At the r²SCAN level, WNi$_4$ in I4/m, No. 87 shows a density of 12.26 g/cm³, an energy above competing phases of -7 meV/atom, a cohesive energy of 5.36 eV/atom and a states at Fermi level of 0.87 per eV per atom.

According to r2SCAN+rVV10, Cd2SnGeP4 in I-4 has a volume of 23.7 Å³ per atom.

According to the study of doping limits (r2SCAN, against HSE06's band edges), magnesium scandium sulfide (MgSc$_2$S$_4$) in Fd-3m, No. 227 has a n-type doping limit below the conduction-band bottom of -0.24 eV, a p-type doping limit above the valence-band top of 0.41 eV and a lower doping limit of -0.24 eV.

According to r²SCAN, SrSmAlO$_4$ in I4mm, No. 107 (remark: no self-trapped carrier was found) has an electron self-trapping energy of 0.00 eV.